Calculated properties

When Ru-vacancy-assisted migration of Ru-site Mo in hexagonal close-packed Ru (path: the lowest for long-range travel) is calculated with DFT-PBEsol (remark: a rival form or path lies close; this method missed its lab check), the migration energy E$_m$ at ΔV/V$_0$ = -1.5% (hydrostatic) is 2.539 eV, the migration energy E$_m$ at ΔV/V$_0$ = +1.5% (hydrostatic) is 2.359 eV, the migration energy at -2% biaxial strain in the (001) plane is 2.565 eV, the migration energy at +2% biaxial strain in the (001) plane is 2.283 eV, the lowest migration barrier over all orientations with uniaxial stress along [100] giving -1% strain is 2.414 eV and the lowest migration barrier over all orientations with uniaxial stress along [100] giving +1% strain is 2.385 eV.
We ran PBEsol ΔSCF on r2SCAN+rVV10 geometries on a C atom (in C2H6In; bonded to 3 H and In; one of 2 alike) of reacted InMe3 (split into C2H6In (on N) and CH3 (on Si)) on a-Si$_3$N$_4$ with 4.3 NH$_2$ sites and 4.3 NH sites per nm² of surface (at a coverage of 0.86/nm²) (remark: not checked against measurements; one small patch, and a learned potential made the glass; the surface is metastable, as it has a lower form; other products may be lower) and found that its ΔBE(C 1s) vs. C bonded to 3 H and In in InMe3(g) is -1.39 eV.
When an O atom (bonded to 2 In and 2 Zn; 2.69 Å from the defect) at interstitial H (charge -1; as H on metal; nearest metals Ga at 1.6 Å, Zn at 1.8 Å, Ga at 3.0 Å, Zn at 3.2 Å and Ga at 3.3 Å) in reduced-density amorphous InGaZnO$_4$ (ρ = 5.24 g cm⁻³) is calculated with DFT-r2SCAN (remark: not checked against measurements; a learned potential made the glass; usually not the lowest form at this charge; without the cell's charged background, about 0.2 eV higher per unit of positive charge; with the core hole its sign may differ), the ΔE$_B$(O 1s, initial state) with respect to the pristine-film O average is 0.10 eV and the O 1s BE shift (initial state only, same atom, defective minus pristine) is -0.04 eV.
When a Cl interstitial in Si-I (M$_{tot}$ = 0 μ_B at q = +1, M$_{tot}$ = 1 μ_B at q = 0) is calculated with HSE06 + one-dimensional multiphonon theory (remark: depends on the cell's size; from an extrapolated curve; near or past the s-wave limit, so it only shows fast capture; depends on where the coupling is taken; such values missed their lab check badly, and real capture can be far faster), the electron-capture cross section of the +1 charge state at 300 K, direct multiphonon process is 3e-13 cm², the electron-capture cross section of the +1 charge state at 150 K, direct multiphonon process is 4.9e-13 cm², the electron-capture cross section of the +1 charge state at 450 K, direct multiphonon process is 2.3e-13 cm², the direct multiphonon electron capture coefficient at 300 K for the defect in charge state +1 is 6.2e-06 cm³/s and the apparent activation energy for thermally activated electron capture, from σ$_n$(T) near 300 K, capture at charge +1 is -0.02 eV.
When dissociative electron attachment to gas-phase WO$_2$I$_2$ yielding I⁻ and WO$_2$I is calculated with CCSD(T)//ωB97X-D3(BJ) (remark: not checked against measurements; some of this molecule's thresholds have a large triples correction), the thermodynamic threshold (T = 0 K) is 0.25 eV.
We ran DFT-r2SCAN on an In atom (neighbours O at 2.08, 2.08, 2.10 and 2.36 Å; H at 1.96 and 2.10 Å; nearest metal Zn at 2.96 Å; 1.91 Å from the defect) at an O vacancy holding two H (charge +1; as two H on metals; the missing O was bonded to 1 In and 3 Zn; nearest metals Zn at 1.7 Å, In at 1.9 Å, Zn at 2.2 Å, Zn at 2.7 Å and In at 3.2 Å) in amorphous In-Zn mixed oxide with a molar In-to-Zn ratio of 1:2 (remark: a learned potential made the glass; this form is never the stable one in HSE06) and found that its s-like net spin within the atom's PAW radius is -0.007 electrons, its l = 1 projected spin population in the atom's PAW augmentation sphere is -0.003 electrons and its on-site d spin population (PAW sphere) is 0.016 electrons.
When a t-Hf$_{0.5}$Zr$_{0.5}$O$_2$ (001) slab in vacuum (P42/nmc, 8 cation layers) (indexed on a 3.6 × 3.6 × 5.2 Å cell, Hf and Zr in alternate planes, in-plane lattice relaxed, with areas as cut, bare) is calculated with HSE06 on r2SCAN+rVV10 geometries (remark: not checked against measurements; the film left that phase as it relaxed, and what it became depends on the search; the k-mesh can miss a band edge), the ionization energy averaged over both surfaces is 9.09 eV, the E$_{vac}$ − E$_{CBM}$ averaged over both faces is 3.54 eV and the theoretical E$_g$ (counting any surface states) is 5.56 eV.
When the etch step (*O)3SiF + HF(g) + H2O(g) → (*O)2SiF2 + *OH + H2O(g) (HF breaking the Si-O back bond, with H2O as the proton's relay) on α-quartz SiO2(10-10) with 7.6 vicinal silanols per nm² (cell area 1.31 nm²) is calculated with transition-state theory on ωB97M-V//r2SCAN+rVV10 with a CCSD(T) cluster correction (remark: r2SCAN+rVV10 missed its lab check on barriers; a higher saddle may lie on the way; a lower path may exist; the reference surface relaxed to a lower form), the log10(k/s⁻¹) from the adsorbed state at 25 °C is -18.6, the log10(k/s⁻¹) from the adsorbed state at 250 °C is -5.8 and the log10(k/s⁻¹) from the adsorbed state at 600 °C is 0.9.